Computed values

S$_2$Se$_2$SnW (P3m1), vanadium-on-W substitution, substitution level 1/4
functional: PBE+D3(BJ)
ΔE$_{sub}$: -0.55 eV